Calculated properties

With DFT (r2SCAN), we obtain for the (201) face of monoclinic Ba7Ir6O19 (space group C2/m) (top layer BaO, then Ir) a computed gap at face of 0.00 eV.

With hybrid DFT (HSE06), we obtain for the (001) face of monoclinic BaV3O8 (space group P21/m) (top layer O, then O and V, from the bulk band edges) an electron affinity of 5.68 eV.

With r2SCAN with HSE06 band edges, we obtain for the P self-interstitial in rhombohedral Li4SrP2 (space group R-3m) (under the most favorable growth conditions for the defect) (remark: further charges may be stable) a formation energy with Fermi level in mid gap of 1.53 eV.

With DFT (r2SCAN), we obtain for the (110) face of triclinic potassium tetraamidozincate (K2Zn(NH2)4) (space group P-1) (top layer 2 H, then H, from the bulk band edges) an ionization energy of 3.69 eV.

Calculations on the Te self-interstitial in orthorhombic ordered CdTe0.75Se0.25 (space group Pmm2) with r2SCAN+rVV10 with HSE06 band edges yield a zero phonon line (electron capture at charge +1) of 1.23 eV, a relaxation energy (electron capture at charge +1) of 0.25 eV, a mean phonon energy (electron capture at charge +1) of 15 meV, a lower bound on the Huang Rhys factor (electron capture at charge +1) of 16.9, a classical barrier to nonradiative capture (electron capture at charge +1) of 0.98 eV and an emission peak if radiative (electron capture at charge +1) of 0.98 eV.

Calculations on an interstitial H atom in orthorhombic Si2Se (space group Cmcm) with r2SCAN+rVV10 with HSE06 band edges yield a transition level above valence band (+1/-1) of 0.33 eV and a transition level below conduction band (+1/-1) of 0.17 eV.

With hybrid DFT (HSE06), we obtain for interstitial O in BaSi2O5 (space group C2/c) (remark: further charges may be stable) a transition level above valence band (+2/+1) of 0.42 eV, a transition level below conduction band (+2/+1) of 6.15 eV, a transition level above valence band (+1/0) of 1.32 eV, a transition level below conduction band (+1/0) of 5.26 eV, a transition level above valence band (0/-2) of 3.20 eV and a transition level below conduction band (0/-2) of 3.37 eV.

Calculations on the neutral O vacancy in rhombohedral lanthanum aluminate (q = 0) with RPA+ on HSE06's orbitals (remark: this method missed its lab check) yield a formation energy (against half a free O2 molecule) of 6.89 eV.

Calculations on an interstitial Ar atom in B-tantalum pentoxide with r2SCAN with HSE06 band edges (remark: further charges may be stable) yield a transition level above valence band (+3/0) of 1.61 eV and a transition level below conduction band (+3/0) of 3.09 eV.

With DFT (r2SCAN), we obtain for the (100) surface of Zr3Zn (space group Pm-3n) (ending in half a plane of Zr over Zr2Zn) an outer atoms move out from slab middle (Zr) of -0.17 Å.

Calculations on the (100) face of monoclinic tin(II) metaphosphate (SnP2O6) (space group P21/c) (top layer Sn, then O, from the bulk band edges) with hybrid DFT (HSE06) yield an ionization energy of 7.13 eV.

With DFT (r2SCAN), we obtain for the interchange of one Ca atom and one Nb atom in monoclinic Ca4Nb2O9 (space group P21/c) (charge: 0) an energy to exchange two nearby atoms of 2.04 eV.